Calculated properties

| formula | space group | functional | remark | formation energy [eV/atom] |
|---|---|---|---|---|
| AuIrLaCa | Amm2, #38 | PET-OMat-S (machine-learned potential) | - | -0.71 |
| Al2Au2Sn | P3m1 | OFR2 | doubtful: it includes the strain energy of another functional's geometry | -0.05 |
| ordered HgSi₀.₂₅Ge₀.₇₅ | R3m, #160 | r2SCAN | - | 0.31 |
| CaBi2GeO6 | R3 | r2SCAN | - | -1.87 |
| GaRhCr₃V₃ | R3, #146 | r2SCAN | doubtful: a missing or small moment may come from starting with too little spin, or none | -0.04 |
| NpPd2Ge2 | I4/mmm | optB86b-vdW | doubtful: it includes the strain energy of another functional's geometry | -0.38 |
| NbWO₄ | I4₁md, #109 | LDA | doubtful: it includes the strain energy of another functional's geometry | -2.66 |
| Al₄Pd₅Mg | P4/mmm, #123 | r2SCAN-L | - | -0.80 |